When the reaction Si-C + CH3OH → Si-OCH3 + H-C of one molecule with one Si-C bond in amorphous Si40C44H60 (SiC:H, [H] = 42 at.%) (at one 1.88 Å bond picked as typical, with the attacked Si bonded to 3 C and 1 Si, and the leaving C to 2 H and 2 Si at angles of 101°, 113° and 116° to the bond) is calculated with transition-state theory on r2SCAN+rVV10 (remark: not checked against measurements; the glass is a bond-switching model; no tunnelling or back reaction), the log₁₀ A (pre-exponential factor A in s⁻¹, with zero-point correction, 900 °C) is 12.5.
We ran transition-state theory on r2SCAN+rVV10 on the reaction Ge-Se + CH3OH → Ge-OCH3 + H-Se of one molecule with one Ge-Se bond in vitreous GeSe (at one 2.4 Å bond picked as typical, with the attacked Ge bonded to 2 Se and 2 Ge, and the leaving Se to 2 Ge at an angle of 96° to the bond) (remark: not checked against measurements; a learned potential made the glass; no tunnelling or back reaction) and found that its log₁₀ A (pre-exponential factor A in s⁻¹, with zero-point correction, 900 °C) is 13.2.
When the reaction Si-N + CH3OH → Si-OCH3 + H-N of one molecule with one Si-N bond in amorphous Si2N2O (at one 1.72 Å bond picked as typical, with the attacked Si bonded to 4 N, and the leaving N to 3 Si at angles of 118° and 128° to the bond) is calculated with transition-state theory on r2SCAN+rVV10 (remark: not checked against measurements; a learned potential made the glass; other bonds change too; the attacked bond doesn't fully break; no tunnelling or back reaction), the log₁₀ A (pre-exponential factor A in s⁻¹, with zero-point correction, 25 °C) is 15.1, the intrinsic rate constant at 400 °C with the molecule in place at the bond (log10 of the value in s⁻¹) is 9.0, the log10 of the rate in s⁻¹, normalized per bond, at the equilibrium gas loading for 1 bar and 400 °C is -22.9, the log₁₀ A (pre-exponential factor A in s⁻¹, with zero-point correction, 400 °C) is 14.0, the intrinsic rate constant at 900 °C with the molecule in place at the bond (log10 of the value in s⁻¹) is 10.8 and the log10 of the rate in s⁻¹, normalized per bond, at the equilibrium gas loading for 1 bar and 900 °C is -12.0.
When the reaction Si-Si + HCl → Si-Cl + H-Si of one molecule with one Si-Si bond in SiOₓ glass (x = 1.5, simulated as Si44O66) (at one 2.3 Å bond picked for a low transition state, with the attacked Si bonded to 2 O and 2 Si, and the leaving Si to 3 O and 1 Si at angles of 107°, 108° and 116° to the bond) is calculated with transition-state theory on r2SCAN+rVV10 (remark: not checked against measurements; the glass is a bond-switching model; other bonds change too; no tunnelling or back reaction), the log₁₀ A (pre-exponential factor A in s⁻¹, with zero-point correction, 25 °C) is 13.2, the intrinsic rate constant at 400 °C with the molecule in place at the bond (log10 of the value in s⁻¹) is 4.3, the log10 of the rate in s⁻¹, normalized per bond, at the equilibrium gas loading for 1 bar and 400 °C is 0.2, the log₁₀ A (pre-exponential factor A in s⁻¹, with zero-point correction, 400 °C) is 12.8, the intrinsic rate constant at 900 °C with the molecule in place at the bond (log10 of the value in s⁻¹) is 7.8 and the log10 of the rate in s⁻¹, normalized per bond, at the equilibrium gas loading for 1 bar and 900 °C is 2.6.
When the reaction P=O + H2 → P(H)-OH of one molecule with one P=O bond in borophosphosilicate glass (BPSG) with 3 B and 2 P atoms per 14 Si atoms (Si28B6P4O75 cell) (at one 1.45 Å bond picked for a low product, with the attacked P bonded to 4 O, and the double bond's O to 1 P) is calculated with transition-state theory on r2SCAN+rVV10 (remark: not checked against measurements; the glass is a bond-switching model; other bonds change too; no tunnelling or back reaction), the log₁₀ A (pre-exponential factor A in s⁻¹, with zero-point correction, 900 °C) is 12.1.
We ran transition-state theory on r2SCAN+rVV10 on the reaction Hf-O + NH3 → Hf-NH2 + H-O of one molecule with one Hf-O bond in vitreous Hf2Si2O5N2 (at one 2.24 Å bond picked for a low transition state, with the attacked Hf bonded to 6 O, and the leaving O to 1 Si and 2 Hf at angles of 98° and 142° to the bond) (remark: not checked against measurements; a learned potential made the glass; other bonds change too; includes the molecule's move from another atom, where it may react more easily; no tunnelling or back reaction) and found that its log₁₀ A (pre-exponential factor A in s⁻¹, with zero-point correction, 25 °C) is 14.9, its log₁₀ A (pre-exponential factor A in s⁻¹, with zero-point correction, 400 °C) is 13.8 and its log₁₀ A (pre-exponential factor A in s⁻¹, with zero-point correction, 900 °C) is 13.5.
We ran transition-state theory on r2SCAN+rVV10 on the reaction Si-O + CH3OH → Si-OCH3 + H-O of one molecule with one Si-O bond in a-SiOCN (11 at.% H, Si40O40N18C10H14 supercell) (at one 1.68 Å bond picked for a low product, with the attacked Si bonded to 2 O, 1 N and 1 C, and the leaving O to 2 Si at an angle of 153° to the bond) (remark: not checked against measurements; the glass is a bond-switching model; no tunnelling or back reaction) and found that its log₁₀ A (pre-exponential factor A in s⁻¹, with zero-point correction, 900 °C) is 11.6.
When the reaction Si-O + NH3 → Si-NH2 + H-O of one molecule with one Si-O bond in low-density non-crystalline SiO2 (at one 1.63 Å bond picked as typical, with the attacked Si bonded to 4 O, and the leaving O to 2 Si at an angle of 136° to the bond) is calculated with transition-state theory on r2SCAN+rVV10 (remark: not checked against measurements; the glass is a bond-switching model; no tunnelling or back reaction), the log₁₀ A (pre-exponential factor A in s⁻¹, with zero-point correction, 25 °C) is 13.6, the intrinsic rate constant at 400 °C with the molecule in place at the bond (log10 of the value in s⁻¹) is 0.3, the log10 of the rate in s⁻¹, normalized per bond, at the equilibrium gas loading for 1 bar and 400 °C is -8.2, the log₁₀ A (pre-exponential factor A in s⁻¹, with zero-point correction, 400 °C) is 13.0, the intrinsic rate constant at 900 °C with the molecule in place at the bond (log10 of the value in s⁻¹) is 5.5 and the log10 of the rate in s⁻¹, normalized per bond, at the equilibrium gas loading for 1 bar and 900 °C is -2.6.
We ran transition-state theory on r2SCAN+rVV10 on the reaction Si-O + HCl → Si-Cl + H-O of one molecule with one Si-O bond in SiOₓ glass (x = 1.75, simulated as Si40O70) (at one 1.65 Å bond picked for a low transition state, with the attacked Si bonded to 3 O and 1 Si, and the leaving O to 2 Si at an angle of 135° to the bond) (remark: not checked against measurements; the glass is a bond-switching model; rough, as the saddle's unstable mode wasn't resolved; no tunnelling or back reaction) and found that its log₁₀ A (pre-exponential factor A in s⁻¹, with zero-point correction, 25 °C) is 11.1, its intrinsic rate constant at 400 °C with the molecule in place at the bond (log10 of the value in s⁻¹) is 7.3, its log10 of the rate in s⁻¹, normalized per bond, at the equilibrium gas loading for 1 bar and 400 °C is 2.4, its log₁₀ A (pre-exponential factor A in s⁻¹, with zero-point correction, 400 °C) is 11.7, its intrinsic rate constant at 900 °C with the molecule in place at the bond (log10 of the value in s⁻¹) is 9.4 and its log10 of the rate in s⁻¹, normalized per bond, at the equilibrium gas loading for 1 bar and 900 °C is 3.7.
We ran transition-state theory on r2SCAN+rVV10 on the reaction Ge-Se + HF → Ge-F + H-Se of one molecule with one Ge-Se bond in vitreous GeSe2 (at one 2.56 Å bond picked for a low transition state, with the attacked Ge bonded to 2 Se, and the leaving Se to 2 Ge at an angle of 111° to the bond) (remark: not checked against measurements; a learned potential made the glass; other bonds change too; no tunnelling or back reaction) and found that its log₁₀ A (pre-exponential factor A in s⁻¹, with zero-point correction, 900 °C) is 12.5.
We ran transition-state theory on r2SCAN+rVV10 on the reaction La-O + NH3 → La-NH2 + H-O of one molecule with one La-O bond in vitreous La2Si2O7 (at one 2.68 Å bond picked as typical, with the attacked La bonded to 7 O, and the leaving O to 1 Si and 3 La at angles of 88°, 102° and 105° to the bond) (remark: not checked against measurements; a learned potential made the glass; other bonds change too; rough, as the saddle's unstable mode wasn't resolved; a higher saddle may lie on the way; no tunnelling or back reaction) and found that its log₁₀ A (pre-exponential factor A in s⁻¹, with zero-point correction, 25 °C) is 14.2, its log₁₀ A (pre-exponential factor A in s⁻¹, with zero-point correction, 400 °C) is 13.4 and its log₁₀ A (pre-exponential factor A in s⁻¹, with zero-point correction, 900 °C) is 13.2.
We ran transition-state theory on r2SCAN+rVV10 on the reaction Se-Se + H2 → Se-H + H-Se of one molecule with one Se-Se bond in vitreous As2Se3 (at one 2.37 Å bond picked as typical, with the attacked Se bonded to 1 Se and 1 As, and the leaving Se to 1 Se and 1 As at an angle of 101° to the bond) (remark: not checked against measurements; a learned potential made the glass; other bonds change too; no tunnelling or back reaction) and found that its log₁₀ A (pre-exponential factor A in s⁻¹, with zero-point correction, 900 °C) is 11.6.
We ran transition-state theory on r2SCAN+rVV10 on the reaction Si-CH3 + HBr → Si-Br + CH4 of one molecule with one Si-CH3 bond in organosilicate glass (SiCOH) in porous form (methyl:Si = 2:3, cell formula Si27C18O45H54) (at one 1.84 Å bond picked as typical, with the attacked Si bonded to 3 O and 1 C, and the leaving C to 3 H and 1 Si at angles of 110°, 110° and 112° to the bond) (remark: not checked against measurements; the glass is a bond-switching model; no tunnelling or back reaction) and found that its log₁₀ A (pre-exponential factor A in s⁻¹, with zero-point correction, 900 °C) is 12.2.